Simulation summary

Task: estimate the DFT (PBEsol) result for a neutral native C interstitial (C_{i}) in LaAl2C2 (space group P-3m1) (relative to the pure elements, supercell of 30 atoms).
Answer: formation energy 2.38 eV

Task: estimate the DFT (PBEsol) result for ScFe2Pt9 (space group P4/mmm) (remark: not the ground state).
Answer: density of states within about 0.4 eV of the Fermi energy 0.944 states/eV per atom, near-EF spin polarization -22.46 % and maximum local spin moment 3.345 Bohr magnetons

Q: What does HSE06 hybrid DFT give for Ti2PdZn (space group F-43m)?
A: The density of states within about 0.4 eV of the Fermi energy is 0.625 states/eV per atom, the near-EF spin polarization is 31.05 % and the maximum local spin moment is 1.368 Bohr magnetons.

Q: What does r2SCAN meta-GGA give for Sc2ZrGa2 (space group P4/mbm)?
A: The volume per atom is 20.0 A^3/atom.

Q: What does DFT (PBEsol) give for a neutral Ge vacancy (VGe) in Sr5Ge2Sb (space group Fmmm) (32-atom host supercell)?
A: The density of states within about 0.4 eV of the Fermi energy is 0.458 states/eV per atom.

Q: What does optB86b-vdW give for a neutral In vacancy (VIn) (next to 1 In, 2 S and 1 Se) in ordered In0.75Ga0.25Se0.5S0.5 (space group Cm) (relative to the pure elements, supercell of 24 atoms) (remark: doubtful: it includes the strain energy of another functional's geometry)?
A: The formation energy is 3.21 eV.

Task: estimate the WC result for Sr4Mg5La(101) (space group P4/mmm) (slab thickness = 12.0 Å).
Answer: work function Φ 1.81 eV

Task: estimate the r2SCAN meta-GGA result for the (10-10) surface of Ru2RhAl3 (space group P-3m1) (14.6 Å film).
Answer: density of states within about 0.2 eV of the Fermi energy 0.572 states/eV per atom

Task: estimate the RPA@r2SCAN result for CaSO (space group Imm2) (remark: doubtful: the cell and its end members may not have kept one structure).
Answer: mixing enthalpy with respect to Immm CaO2 and Immm CaS2 -64.70 meV atom⁻¹

Task: estimate the r2SCAN meta-GGA result for PdPt3S8 (space group C2/m).
Answer: heat of formation -0.18 eV atom⁻¹

Task: estimate the DFT (PBEsol) result for a (100) surface slab of CsCdAs (slab thickness of about 9 Å, indexed in the ordered cell, As atoms nearest the surface replaced with Bi) (remark: doubtful: the gap is so narrow that the bands may be crossed or inverted).
Answer: theoretical direct band gap 0.092 eV

Q: What does HSE06 hybrid DFT give for Fe substituting for Au in A15 V3Au (space group Pm-3n) (1 in 8)?
A: The density of states within about 0.4 eV of the Fermi energy is 0.777 states/eV per atom.